Computed values

GGA-PBEsol run on L12 Fe3Pt (space group Pm-3m) (remark: doubtful) finished: bulk modulus B = 196 GPa
PET-OMat-S+D3(BJ) (machine-learned potential) run on KSrCO3F (space group P-6m2), (0001) plane strained biaxially by +2% finished: strain energy = 4.632 meV atom⁻¹, avg. in-plane stress (+ = tension) = 2.166 GPa